Calculated properties

compound  case  functional  remark  Al-F bond distance [angstrom]  Al-H bond distance [angstrom]  Al-O bond length (min) [angstrom]  longest Al–O bond length [angstrom]
non-crystalline Al2O3 carrying 7.2 fluorine atoms per nm² of surface  surface Al atom (bonded to F, H and 4 O; 1.8 Å below the adsorbate-free surface's top heavy atom) beside intact adsorbed SiHMe3, surface coverage 0.90 nm⁻²  r2SCAN+rVV10  one small patch, and a learned potential made the glass; the surface is metastable, as it has a lower form  1.82  1.82  1.83  2.01